[r2SCAN0] K3Mg2F7 [I4/mmm], -3% biaxial strain in the (001) plane, other dimensions held: calculated band gap = 10.72 eV